{"compound": "Hf2PdSi2 (hafnium palladium silicide)", "space_group": "C2/m", "system": "cell parameters taken from Hf2CoSi2", "method": "DFT-r2SCAN", "density of states N(E) averaged over approximately E_F ± 0.2 eV [states/eV per atom]": 0.368}
{"compound": "Au3Ge (gold germanide)", "space_group": "I4/mmm", "method": "DFT-r2SCAN", "density of states N(E) averaged over approximately E_F ± 0.2 eV [states/eV per atom]": 0.255, "mean Fermi speed [10⁵ m/s]": 9.465, "relative energy E_rel (reference: Pmmn structure) [meV/atom]": 13.81}